La on the Sc site in BaLa2Sc2O7 (P42/mnm) (under the most favorable growth conditions for the defect) was studied in r²SCAN with HSE06 band edges, where its formation energy with Fermi level in mid gap equals 1.49 eV. Within r²SCAN with HSE06 band edges, N substituting for O in monoclinic RbTaO3 (C2/m) (4i site at (0.12, 0, 0.45), under the growth conditions most favorable for the defect) (remark: further charges may be stable) is found to have a formation energy with Fermi level in mid gap of 1.74 eV. Within r²SCAN with HSE06 band edges, H vacancy in CsMgH3 (R-3m) (site 18h at 0.14 0.86 0.56, in equilibrium with the phases into which the crystal would decompose) (remark: further charges may be stable) is found to have a formation energy with Fermi level in mid gap of -0.11 eV. Br substituting for Se in BiRuSe (P21/c) (under the most favorable growth conditions for the defect) was studied in r²SCAN with HSE06 band edges (remark: further charges may be stable), where its formation energy with Fermi level in mid gap equals 1.34 eV.